Simulation summary

slab model of the monoclinic HfO<sub>2</sub> (010) surface (P21/c, free-standing, 6 cation layers), 1 O replaced by 2 F apiece on each surface per 26 Å² cell by r²SCAN+rVV10 (remark: not checked against measurements; the k-mesh can miss a band edge) => electron affinity (EA) based on the bulk conduction band edge, averaged over the top and bottom surfaces 3.76 eV
substrate-free ZrO<sub>2</sub> film with a thickness of 6 cation layers, cut parallel to the (100) plane of the polar Pca21 crystal, polar c axis, 1×2 supercell, clean surfaces by one-shot HSE06 on r²SCAN+rVV10 orbitals and geometries (remark: not checked against measurements; the k-mesh can miss a band edge) => electron affinity (EA) based on the bulk conduction band edge, averaged over the top and bottom surfaces 2.92 eV
a free-standing (100) film of 6 cation layers cut from polar orthorhombic (Pca21) Hf0.5Zr0.5O2, polar axis c, Hf and Zr in alternate planes, with 1 × (3 O replaced by 2 N) on each face per 26 Å² cell by one-shot HSE06 on r²SCAN+rVV10 orbitals and geometries (remark: not checked against measurements; the k-mesh can miss a band edge) => electron affinity of the P+ face measured from the bulk E<sub>C</sub> 2.96 eV, E<sub>ea</sub> relative to the bulk conduction-band edge (negatively polarised face) 3.21 eV